rock-salt LiBr [Fm-3m]
functional: r²SCAN0
formation energy from the elements: -1.81 eV/atom
observed: formation enthalpy = -350.9 kJ/mol (298 K)